| compound | space group | system | method | remark | result |
|---|---|---|---|---|---|
| diamond cubic Si | Fd-3m, no. 227 | complex formed by a lattice vacancy and a Li interstitial, spin magnetic moments of 2 and 3 μB in charge states +1 and 0, respectively | DD-r2SCAN | the spin is unsure; such barriers missed their lab check, and real ones can be far lower | Marcus capture barrier (electron capture at charge +1) 1.24 eV; Marcus capture barrier (hole capture at charge 0) 0.00 eV |
| Lu-doped polar orthorhombic ZrO2 (Pca2₁) with Lu on 18.8% of cation sites and charge-compensating vacancies on 4.69% of O sites | - | fully relaxed, one Zr26Lu6O61 special quasirandom structure (SQS), single-domain, x_1 along the long axis and x_3 along P, with P referenced to fluorite | r2SCAN+rVV10 | not checked against measurements; the polar phase is strongly distorted; functionals disagree widely | piezoelectric constant e33 -0.05 C/m² |